Compound & Symmetry & Theory & Result \\
\hline
Ba$_{7}$In$_{3}$O$_{2}$ & Cmmm & DFT (r2SCAN) & stiffness matrix element C$_{44}$ 19.6 GPa; stiffness matrix element C$_{55}$ 20.4 GPa; stiffness matrix element C$_{66}$ 18.8 GPa \\
CaFeP$_{2}$O$_{7}$ & P$\bar{1}$ & r²SCAN+U & stiffness matrix element C$_{11}$ 125 GPa; stiffness matrix element C$_{12}$ 61.1 GPa; stiffness matrix element C$_{13}$ 75.7 GPa; stiffness matrix element C$_{22}$ 157 GPa; stiffness matrix element C$_{23}$ 27.3 GPa; stiffness matrix element C$_{33}$ 116 GPa \\
LiVO(PO4)·2H2O & Cmce & r²SCAN+U & hole effective mass along the b axis 3.2 m0; a-axis hole mass m$_{h}$,a 3.3 m0 \\
CrS6F2 & C2/m & r²SCAN+rVV10 & net spin moment 0.00 μ_B/atom \\
LaRh$_{2}$AsP & P4/nmm & DFT (r2SCAN) & unscreened Drude plasma energy 3.50 eV; unscreened plasma energy (minimum over polarisation directions) 2.32 eV; energy of the lowest-lying plasmon 16.71 eV; solar absorptivity of the opaque material 47 %; T$_{lum}$ (film thickness 10 nm) 33 %; width of the hyperbolic region 0.00 eV \\
Li$_{6}$O(AsO$_{4}$)Br & F$\bar{4}$3m & DFT (r2SCAN) & minimum As–O interatomic distance 1.69 Å; minimum Li–O interatomic distance 1.95 Å; minimum Li–Br interatomic distance 2.98 Å \\
ScPd$_{3}$In$_{2}$ & P$\bar{3}$m1 & DFT (r2SCAN) & reflectance dip wavelength 490 nm; dip reflectivity R$_{dip}$ 40 % \\
Ba$_{2}$Ir$_{2}$Zn$_{3}$Ga & Cm & DFT (r2SCAN) & minimum Ir–Ga interatomic distance 2.53 Å; minimum Ir–Zn interatomic distance 2.53 Å; minimum Ba–Ir interatomic distance 3.09 Å \\